Cu2NiPt [I4/mmm, tetragonal], neutral vacant Cu site, cell size N_atoms = 32
functional: HSE
remark: doubtful: the cells may be in different spin or electronic states, so their differences needn't come from the stated change
D(E) averaged from about 0.4 eV below to about 0.4 eV above E_F: 0.286 states/eV per atom

Hf3Ti3Ge2Si [P31m], neutral Ge-on-Ti antisite, 27-atom cell
functional: r²SCAN
D(E) averaged from about 0.4 eV below to about 0.4 eV above E_F: 0.530 states/eV per atom

Y3GeTe2 [C2/m, monoclinic], Cl-on-Te substitution (site 1 of 3), 1 out of 12
functional: LDA
D(E) averaged from about 0.4 eV below to about 0.4 eV above E_F: 0.360 states/eV per atom

MnFe4 [R-3m], Cu substituting for Mn, 1 in 7
functional: HISS
D(E) averaged from about 0.4 eV below to about 0.4 eV above E_F: 0.289 states/eV per atom
spin polarization around the Fermi energy: -40.26 %
total magnetization of the cell: 100.1 μ_B
maximum site-projected spin moment: 3.763 μ_B

CoNi3Cu10 [C2]
functional: HSE
D(E) averaged from about 0.4 eV below to about 0.4 eV above E_F: 0.303 states/eV per atom
spin polarization around the Fermi energy: -5.46 %
maximum site-projected spin moment: 1.980 μ_B

RuCu4Al10 [I4/mmm], Cd substituting for Al (site 1 of 3), 1 in 20
functional: HISS
D(E) averaged from about 0.4 eV below to about 0.4 eV above E_F: 0.270 states/eV per atom

IrNbTaTi [F-43m, cubic], neutral vacant Ta site, cell size N_atoms = 32
functional: GGA-PBEsol
D(E) averaged from about 0.4 eV below to about 0.4 eV above E_F: 0.833 states/eV per atom

Ti2Sn3S6Se4 [C2/m]
functional: vdW-DF-cx
D(E) averaged from about 0.4 eV below to about 0.4 eV above E_F: 0.252 states/eV per atom

Ti8Si4CdSb11 [Imm2, orthorhombic]
functional: LDA
D(E) averaged from about 0.4 eV below to about 0.4 eV above E_F: 0.481 states/eV per atom

Mg4PdAg2 [R-3m], neutral Mg vacancy (7-fold site), 28-atom cell
functional: rev-vdW-DF2
D(E) averaged from about 0.4 eV below to about 0.4 eV above E_F: 0.359 states/eV per atom

Al4AuPd3Ca4Ge4 [R3m, rhombohedral]
functional: r2SCAN-L
D(E) averaged from about 0.4 eV below to about 0.4 eV above E_F: 0.409 states/eV per atom

Bi2Te3-type indium sesquitelluride [R-3m, rhombohedral]
functional: optB88-vdW
D(E) averaged from about 0.4 eV below to about 0.4 eV above E_F: 0.364 states/eV per atom